Calculated properties

WC-type NbN (P-6m2), C substituting for N, 1 in 18 by DFT (PBEsol) => substitution energy E$_{sub}$ 1.93 eV
CHf$_4$N$_6$SiZr$_4$ (No. 10) by MACE-MPA-0 (machine-learned potential) => Debye temperature from elastic constants 485.6 K
ordered Ba$_{0.5}$Sr$_{0.5}$TiO$_3$ (No. 44) by DFT (PBE) => calculated electronic band gap 2.17 eV; vs expt.: Ba0.5Sr0.5TiO3 (alloy, Pm-3m): optical gap 3.96 eV (film)
Pt$_2$Se$_6$Sn (No. 164) by r2SCAN+D3(BJ) => cell parameter a 3.757 Å, lattice constant c 16.75 Å
ordered Ba$_{0.5}$Sr$_{0.5}$O$_2$(100) surface (No. 31), film thickness 7.6 Å by HSE06@PBE => calculated electronic band gap 3.91 eV
ordered Sn$_{0.25}$Ge$_{0.75}$ (No. 156), neutral tin-site vacancy, simulation box of 36 atoms by DFT (PBE) => density of states within about 0.4 eV of the Fermi energy 0.200 states/eV per atom
fluorite-type In$_2$Pt, substitutional gold on the platinum site, site fraction 1/8 by DFT (PBE) (remark: doubtful: it includes the strain energy of another functional's geometry) => substitution energy E$_{sub}$ 0.65 eV
AlBP$_2$ (No. 156) by HSE06 hybrid DFT => calculated largest spacing between adjacent energy levels near the Fermi level 1.300 eV, calculated energy separation between the highest filled and lowest empty states 1.300 eV
Au$_3$CoCu$_2$Sn$_6$(10$\bar{1}$0) surface (No. 164), film thickness 7.2 Å by r2SCAN meta-GGA => density of states within about 0.2 eV of the Fermi energy 0.539 states/eV per atom
TiW$_7$(010) surface (No. 65), film thickness 4.5 Å by r2SCAN meta-GGA => surface formation energy 3.26 J/m2
SiZr$_3$(100) surface (No. 86), film thickness 10.9 Å by r2SCAN+D3(BJ) => surface formation energy 2.26 J/m2
PtNiCoSi6 (Imm2) by DFT (PBE) => formation energy -0.38 eV atom⁻¹
Co$_2$MoSi$_2$Ti (No. 26) by PET-OMat-S (machine-learned potential) => lowest zone-center optical phonon frequency (negative if imaginary) 150.6 cm⁻¹
N$_3$Ti$_2$Zr (No. 139), substitutional hafnium on the titanium site, site fraction 1/10 by DFT (PBE) (remark: doubtful) => substitution energy E$_{sub}$ 0.00 eV
Cd$_3$Hg$_3$SSe$_5$ (No. 156), substitutional bromine on the selenium site (site 3 of 5), site fraction 1/15 by r2SCAN meta-GGA => calculated energy separation between the highest filled and lowest empty states 0.000 eV
Ca$_2$In(010) surface (No. 62), film thickness 5.3 Å by WC => work function 1.68 eV